Computed values

- Y3Sc2InN6 in Pmm2: EV93 (remark: doubtful) electron band mass 0.27 m0